{"compound": "germanium-I", "system": "aluminum interstitial, net charge +1 e", "method": "r2SCAN", "aluminum–germanium distance for the 4 closest germanium neighbors [Å]": 2.59, "force constant k of the Al–Ge stretch (4 nearest Ge atoms) [eV/Å²]": 4.0, "interatomic distance r between Al and its 5th–10th closest Ge atoms [Å]": 2.89, "Al–Ge stretching force constant for the 5th to 10th nearest Ge atoms [eV/Å²]": 1.6}
{"compound": "gas-phase formation of a rearranged NiPr₂⁺ ion via e⁻ + GeCl₃(NiPr₂) → GeCl₃ + NiPr₂⁺ + 2e⁻", "method": "B2GP-PLYP-D3(BJ)//ωB97X-D3(BJ)", "remark": "not checked against measurements", "thermochemical threshold at 0 K [eV]": 8.19}
{"compound": "a-Ga-Zn-O (cation ratio Ga:Zn = 1:2)", "system": "Zn atom (neighbours O at 1.91, 1.99, 1.99 and 2.03 Å; nearest metal Zn at 2.78 Å; 2.46 Å from the defect) at interstitial H (charge +1; as a hydroxyl; nearest metals Zn at 2.5 Å, Zn at 2.5 Å, Zn at 2.5 Å, Zn at 2.9 Å and Ga at 2.9 Å)", "method": "r2SCAN", "remark": "not checked against measurements; a learned potential made the glass; without the cell's charged background, about 0.2 eV higher per unit of positive charge; with the core hole its sign may differ", "Zn 1s binding energy shift without final-state effects, relative to the Zn average in the defect-free film [eV]": 0.75, "initial-state zinc 1s core-electron binding energy minus that of the same atom without the defect [eV]": 0.38}
{"compound": "a-In-Zn-O (cation ratio In:Zn = 1:1)", "system": "O atom (of a hydroxyl; neighbours In at 2.09 Å (which has 5 O), Zn at 2.21 Å (5 O), In at 2.24 Å (6 O); H at 1.005 Å; 1.0 Å from the defect) at interstitial H (charge +1; as a hydroxyl; nearest metals In at 2.5 Å, In at 2.7 Å, In at 2.7 Å, Zn at 2.8 Å and Zn at 2.9 Å)", "method": "LAK on r²SCAN geometries", "remark": "such values missed their lab check; a learned potential made the glass; includes a lasting rearrangement of the glass; the sign means little, as η is near 1", "¹⁷O quadrupolar coupling constant C_Q [MHz]": 4.52, "electric field gradient asymmetry parameter": 0.96}
{"compound": "zinc-blende InP", "space_group": "F-43m", "system": "Ga on P's site, net spin 2 μB at charge +2 and 3 μB at charge +1", "method": "DD-r²SCAN", "remark": "one charge is never the lowest (negative U); the same atoms are lower as another defect; the spin is unsure; from an extrapolated curve; such values missed their lab check", "ΔE_rel at q = +2, initial geometry q = +1 [eV]": 0.21, "electron–phonon coupling strength (Huang–Rhys factor) in charge state +2, from the geometry of charge state +1": 23}
{"compound": "tetragonal (P42/nmc) ZrO2 with Ce on 9.38% of the cation sites", "system": "stress-free, one quasi-random Zr29Ce3O64 cell", "method": "r²SCAN+rVV10", "remark": "this method missed its lab check", "relative energy with respect to the ferroelectric Pca2_1 phase [meV per formula unit]": 8.2}
{"compound": "gas-phase reaction AlCl₃ + H₂O₂ → Al(OOH)Cl₂ + HCl", "method": "PW6B95-D3(BJ)//ωB97X-D3(BJ)", "ΔH_rxn at 298 K [kJ mol⁻¹]": 2.6}
{"compound": "bare (110) face of NiAl", "system": "Br atom (bonded to 2 Ni and Al of the surface) of reacted SiBr4 (split into Br3Si (on Al and Ni) and Br (on Al and Ni)), adsorbate coverage of 1.08 per nm²", "method": "r²SCAN ΔSCF on r²SCAN+rVV10 geometries", "remark": "not checked against measurements; other products may be lower", "Br 3d5/2 core-level shift (CLS) from Br bound to Si in gas-phase SiBr₄ after conversion to the vacuum scale by adding the adsorbate-free surface's work function [eV]": -2.44, "Br 3d5/2 CLS in the initial-state approximation, relative to Br bonded to Si in gas-phase SiBr₄, after addition of the adsorbate-free slab's work function [eV]": 0.52, "final-state relaxation contribution to the Br 3d5/2 chemical shift from bromine bonded to silicon in the free SiBr₄ molecule, vacuum-referenced by adding the adsorbate-free surface's work function [eV]": -2.96}